Computed values

YBiSe$_3$ (space group R3m), wavelength: 850, thickness: 1500, diameter: 30, bias: 3, gap: HSE06, bands: hse06, hole mobility: 10, shift: 0.45
functional: a device simulation on DFT inputs
remark: with an input set by hand
hole mobility in the photodiode: 10.0 cm² V⁻¹ s⁻¹

defect chalcopyrite HgIn$_2$Te$_4$, wavelength: 670, thickness: 2500, diameter: 30, bias: 5, gap: HSE06, bands: semilocal, hole mobility: 15, shift: 0.8
functional: a device simulation on DFT inputs
remark: with an input set by hand
hole mobility in the photodiode: 15.0 cm² V⁻¹ s⁻¹

NaBO$_2$ (space group R-3c), wavelength: 248, thickness: 2000, diameter: 50, bias: 3, gap: HSE06, bands: semilocal, hole mobility: 0.5
functional: a device simulation on DFT inputs
remark: with an input set by hand
hole mobility in the photodiode: 0.5 cm² V⁻¹ s⁻¹

PdTeI$_2$ (space group P-1), wavelength: 850, thickness: 800, diameter: 10, bias: 2.8, gap: HSE06, bands: hse06, hole mobility: 4.9
functional: a device simulation on DFT inputs
remark: with an input set by hand
hole mobility in the photodiode: 4.9 cm² V⁻¹ s⁻¹

Zn2VN3 (space group Cmc21), wavelength: 405, thickness: 400, diameter: 20, bias: 0.8, gap: HSE06, bands: semilocal, electron mobility: 15
functional: AMSET (on r2SCAN's bands)
remark: with an input set by hand
hole mobility in the photodiode: 60.0 cm² V⁻¹ s⁻¹